DFT results

Y6Te5S (C2/m) | r2SCAN+rVV10 | average QTAIM charge of Y: 1.61 e | average QTAIM charge of Te: -1.48 e | average QTAIM charge of S: -2.25 e
Pb3ZrTi2O9 (Pmm2) | DFT (r2SCAN) | average QTAIM charge of Pb: 1.42 e | average QTAIM charge of Zr: 2.63 e | average QTAIM charge of Ti: 2.29 e | average QTAIM charge of O: -1.27 e